| Formula | Symmetry | Case | Method | Result |
|---|---|---|---|---|
| K2TlAsF6 | R3 | - | DFT-r2SCAN | minimum optical phonon frequency ω_min at the Γ point (imaginary modes negative) 65.74 1/cm; average ε_∞ 2.513; direction-averaged n(0) 1.585; birefringence Δn (n_e − n_o) -0.030 |
| ZnHgMg4O6 | #164 | - | SevenNet-0+D3(BJ) (machine-learned potential) | minimum optical phonon frequency ω_min at the Γ point (imaginary modes negative) -45.52 1/cm |
| Sc2Ag2S3Se | #5 | +2% (001) biaxial strain, out-of-plane dimension fixed | DFT-PBEsol | minimum optical phonon frequency ω_min at the Γ point (imaginary modes negative) 31.12 1/cm; average ε_∞ 6.967; direction-averaged n(0) 2.639 |
| Zr2SrKO6 | #123 | - | SevenNet-0 (machine-learned potential) | minimum optical phonon frequency ω_min at the Γ point (imaginary modes negative) -81.40 1/cm |
| Co3SiAl2 | #123 | - | DFT-PBEsol | minimum optical phonon frequency ω_min at the Γ point (imaginary modes negative) 153.8 1/cm |
| ZnRu2Mo | #225 | under an applied pressure of 10 GPa | HISS | minimum optical phonon frequency ω_min at the Γ point (imaginary modes negative) 174.6 1/cm |
| AlMnF5 | #71 | - | DFT-HSE06 | minimum optical phonon frequency ω_min at the Γ point (imaginary modes negative) 52.96 1/cm |
| Sn2Pb3SeTe4 | #166 | under biaxial strain of -0.8% in the (11-20) plane | DFT-PBEsol | minimum optical phonon frequency ω_min at the Γ point (imaginary modes negative) 33.08 1/cm |